Compound & Space group & System & Method & Result \\
\hline
Br$_5$PRb$_2$ & - & slab model of the (100) surface, thickness: approx. 12 Å, indexing: ordered cell, substitution: I for outermost Br & HSE12s & computed band-gap energy 2.79 eV \\
(110) monoclinic Cu$_4$Y$_3$Zn$_2$ surface & C2/m & slab thickness = 7.8 Å & PBEsol & work function 3.59 eV \\
trigonal Al$_2$Ge$_3$La$_2$Pb & P3m1 & - & PBEsol & isotropic aggregate V$_P$ 3.746 km/s; transverse elastic wave velocity in the polycrystal 1.761 km/s; Debye temperature from elastic constants 203.7 K \\
(10$\bar{1}$0) hexagonal CaCuMg surface & P$\bar{6}$2m & slab thickness = 6.5 Å & r2SCAN & N(E) within ~0.2 eV of E$_F$ 0.583 states/eV per atom \\